Simulation summary

Calculations on RuW in Pmma with vdW-DF2 yield an average DOS within approximately ±0.2 eV of the Fermi level of 1.187 states/eV per atom and an avg. Fermi velocity vF of 3.502 10⁵ m/s.
With r²SCAN+SOC, we obtain for W2IrNi in Pmm2 an average DOS within approximately ±0.2 eV of the Fermi level of 0.623 states/eV per atom and an avg. Fermi velocity vF of 4.222 10⁵ m/s.
Calculations on PdV3 in Cmmm with r2SCAN yield an average DOS within approximately ±0.2 eV of the Fermi level of 1.030 states/eV per atom, an avg. Fermi velocity vF of 3.165 10⁵ m/s, a Drude ħω_p (rms average over x, y and z) of 5.176 eV and a (ρλ)_avg over directions of 7.431 10⁻¹⁶ Ω m².
Calculations on SnSi4C in Imm2 with LDA+SOC yield an average DOS within approximately ±0.2 eV of the Fermi level of 0.174 states/eV per atom.
Calculations on Ir6WNb in P-6m2 with r²SCAN+D3(BJ) yield an average DOS within approximately ±0.2 eV of the Fermi level of 0.426 states/eV per atom.
With WC, we obtain for In2ZnLaAg in I4mm (on the lattice of MgLaZnIn2) an average DOS within approximately ±0.2 eV of the Fermi level of 0.535 states/eV per atom.
With MS-PBEl, we obtain for Rh5Cu in P4/mmm an average DOS within approximately ±0.2 eV of the Fermi level of 1.248 states/eV per atom.
Calculations on Ga2IrSc in Cmcm with r²SCAN-L yield an average DOS within approximately ±0.2 eV of the Fermi level of 0.594 states/eV per atom.
With r2SCAN, we obtain for RuPtW2 in Amm2 an average DOS within approximately ±0.2 eV of the Fermi level of 0.812 states/eV per atom.
Calculations on Nb2TaSiC4 in P3m1 (at 4.5 GPa) with TPSS yield an average DOS within approximately ±0.2 eV of the Fermi level of 0.425 states/eV per atom.
With N12, we obtain for HfMoWC2 in R3m (on the lattice of HfTiWC2) an average DOS within approximately ±0.2 eV of the Fermi level of 0.680 states/eV per atom.
With PBEsol, we obtain for MgScHf2N in P4/mmm an average DOS within approximately ±0.2 eV of the Fermi level of 0.457 states/eV per atom, a VRH shear modulus G of 85.92 GPa, a Hill Young's modulus EH of 210.8 GPa, a c11 of 272.2 GPa, a c12 of 85.06 GPa and a c13 of 60.74 GPa.
With HISS, we obtain for Pd2Re in Cmcm (on the lattice of ReNi2) an average DOS within approximately ±0.2 eV of the Fermi level of 0.353 states/eV per atom.
With rVV10, we obtain for Mo3Ta3Sb2 in R32 (on the lattice of V3Mo3Sb2) an average DOS within approximately ±0.2 eV of the Fermi level of 0.488 states/eV per atom.
With BLYP, we obtain for In2AuIr in Pmmm an average DOS within approximately ±0.2 eV of the Fermi level of 0.406 states/eV per atom and an avg. Fermi velocity vF of 6.965 10⁵ m/s.
Calculations on RuW2Ta3 in Cmm2 with HSE06 yield an average DOS within approximately ±0.2 eV of the Fermi level of 0.554 states/eV per atom.
With rVV10, we obtain for 1T-palladium ditelluride an average DOS within approximately ±0.2 eV of the Fermi level of 0.521 states/eV per atom and an avg. Fermi velocity vF of 6.178 10⁵ m/s.
Calculations on Au2Mg2Ca in I4/mmm with LDA yield an average DOS within approximately ±0.2 eV of the Fermi level of 0.451 states/eV per atom.
Calculations on PdRh in I41/amd with HISS yield an average DOS within approximately ±0.2 eV of the Fermi level of 0.885 states/eV per atom and an avg. Fermi velocity vF of 4.468 10⁵ m/s.
With LDA, we obtain for Zr3HfC4 in Pm-3m an average DOS within approximately ±0.2 eV of the Fermi level of 0.143 states/eV per atom.
With r²SCAN+SOC, we obtain for CuZn2CoMg2 in C2/m an average DOS within approximately ±0.2 eV of the Fermi level of 0.411 states/eV per atom.
Calculations on CuNiBa in P-6m2 with HSEsol yield an average DOS within approximately ±0.2 eV of the Fermi level of 0.429 states/eV per atom and an avg. Fermi velocity vF of 5.631 10⁵ m/s.
With PBEsol+SOC, we obtain for AlIr2TaSr in I-4m2 (on the lattice of SrHfIr2Al) an average DOS within approximately ±0.2 eV of the Fermi level of 0.678 states/eV per atom.
With r2SCAN, we obtain for AgCu2Sr2 in Immm an average DOS within approximately ±0.2 eV of the Fermi level of 0.553 states/eV per atom, a Drude ħω_p (rms average over x, y and z) of 3.948 eV and a (ρλ)_avg over directions of 18.07 10⁻¹⁶ Ω m².